Computed values

Calculations on F1 Gd1 O3 Te1 [P21/m] with DFT-r2SCAN yield a V_zz(Gd) of 6.35 ×10²¹ V/m², an EFG asymmetry parameter η at the Gd site of 0.49, an unsigned quadrupole coupling constant (QCC) of Gd of 195 MHz, a highest ν_NQR(Gd) of 101 MHz, a V_zz(Te) of -44.0 ×10²¹ V/m² and an EFG asymmetry parameter η at the Te site of 0.27.

Calculations on C14H13BrO3 [P-1] with r2SCAN+rVV10 yield a V_zz(Br) of 80.1 ×10²¹ V/m², an EFG asymmetry parameter η at the Br site of 0.16, an unsigned quadrupole coupling constant (QCC) of Br of 598 MHz and a highest ν_NQR(Br) of 300 MHz.

Calculations on V3MnAl2 [P4mm] with DFT-r2SCAN yield a V_zz(Mn) of -1.23 ×10²¹ V/m², an EFG asymmetry parameter η at the Mn site of 0.00, an unsigned quadrupole coupling constant (QCC) of Mn of 9.83 MHz and a highest ν_NQR(Mn) of 2.95 MHz.

Calculations on Ge1 O4 Pd1 [C2/m] with r2SCAN+rVV10 yield a V_zz(Ge) of 6.41 ×10²¹ V/m², an EFG asymmetry parameter η at the Ge site of 0.20, an unsigned quadrupole coupling constant (QCC) of Ge of 30.4 MHz and a highest ν_NQR(Ge) of 5.04 MHz.

With DFT-r2SCAN, we obtain for Mg4 Pd15 Sc1 [P4/mmm] a V_zz(Sc) of -0.24 ×10²¹ V/m², an EFG asymmetry parameter η at the Sc site of 0.00, an unsigned quadrupole coupling constant (QCC) of Sc of 1.26 MHz and a highest ν_NQR(Sc) of 0.269 MHz.

With r2SCAN+rVV10, we obtain for Br5 Ca1 Na1 Tl2 [Cmc21] a V_zz(Na) of -0.90 ×10²¹ V/m², an EFG asymmetry parameter η at the Na site of 0.92, an unsigned quadrupole coupling constant (QCC) of Na of 2.26 MHz, a highest ν_NQR(Na) of 1.28 MHz, a V_zz(Ca) of 0.89 ×10²¹ V/m² and an EFG asymmetry parameter η at the Ca site of 0.38.

With r2SCAN+rVV10, we obtain for B1 F1 Se1 [R3m] a V_zz(B) of -0.61 ×10²¹ V/m², an EFG asymmetry parameter η at the B site of 0.00, an unsigned quadrupole coupling constant (QCC) of B of 0.601 MHz, a highest ν_NQR(B) of 0.300 MHz, a V_zz(Se) of -26.1 ×10²¹ V/m² and an EFG asymmetry parameter η at the Se site of 0.00.

With DFT-r2SCAN, we obtain for C1 Hf2 N4 [P-3m1] a V_zz(Hf) of 23.1 ×10²¹ V/m², an EFG asymmetry parameter η at the Hf site of 0.00, an unsigned quadrupole coupling constant (QCC) of Hf of 1880 MHz, a highest ν_NQR(Hf) of 403 MHz, a V_zz(C) of -4.16 ×10²¹ V/m² and an EFG asymmetry parameter η at the C site of 0.00.

With DFT-r2SCAN, we obtain for Mg4 Pd5 Ta1 [P4/mmm] a V_zz(Ta) of 1.18 ×10²¹ V/m², an EFG asymmetry parameter η at the Ta site of 0.00, an unsigned quadrupole coupling constant (QCC) of Ta of 90.5 MHz and a highest ν_NQR(Ta) of 19.4 MHz.

Calculations on V3PdN [Cmcm] with DFT-r2SCAN yield a V_zz(N) of 0.89 ×10²¹ V/m², an EFG asymmetry parameter η at the N site of 0.23, an unsigned quadrupole coupling constant (QCC) of N of 0.441 MHz and a highest ν_NQR(N) of 0.356 MHz.

Calculations on Sr2SnN2 [Cmce] with DFT-r2SCAN yield a V_zz(Sn) of 22.2 ×10²¹ V/m² and an EFG asymmetry parameter η at the Sn site of 0.27.

Calculations on Al1 F6 In1 Zn1 [Imma] with DFT-r2SCAN yield a V_zz(Zn) of 1.57 ×10²¹ V/m², an EFG asymmetry parameter η at the Zn site of 0.64, an unsigned quadrupole coupling constant (QCC) of Zn of 4.62 MHz, a highest ν_NQR(Zn) of 1.30 MHz, a V_zz(In) of -5.90 ×10²¹ V/m² and an EFG asymmetry parameter η at the In site of 0.03.

With DFT-r2SCAN, we obtain for Zr2AgAl [I4/mmm] a V_zz(Zr) of 1.64 ×10²¹ V/m², an EFG asymmetry parameter η at the Zr site of 0.00, an unsigned quadrupole coupling constant (QCC) of Zr of 6.97 MHz, a highest ν_NQR(Zr) of 2.09 MHz, a V_zz(Ag) of 1.97 ×10²¹ V/m² and an EFG asymmetry parameter η at the Ag site of 0.00.

With r2SCAN+U, we obtain for Br1 Cu1 La1 Nb2 O7 [P4/mmm] a V_zz(Br) of -29.2 ×10²¹ V/m², an EFG asymmetry parameter η at the Br site of 0.04, an unsigned quadrupole coupling constant (QCC) of Br of 218 MHz and a highest ν_NQR(Br) of 109 MHz.

With DFT-r2SCAN, we obtain for Bi2 C1 Sc2 Zr2 [I4/mmm] a V_zz(Sc) of -5.31 ×10²¹ V/m², an EFG asymmetry parameter η at the Sc site of 0.00, an unsigned quadrupole coupling constant (QCC) of Sc of 28.2 MHz, a highest ν_NQR(Sc) of 6.05 MHz, a V_zz(Zr) of -26.8 ×10²¹ V/m² and an EFG asymmetry parameter η at the Zr site of 0.08.

With DFT-r2SCAN, we obtain for B2 Cl1 La1 O4 [P-1] a V_zz(La) of -7.83 ×10²¹ V/m², an EFG asymmetry parameter η at the La site of 0.23, an unsigned quadrupole coupling constant (QCC) of La of 39.0 MHz, a highest ν_NQR(La) of 8.31 MHz, a V_zz(Cl) of -3.51 ×10²¹ V/m² and an EFG asymmetry parameter η at the Cl site of 0.59.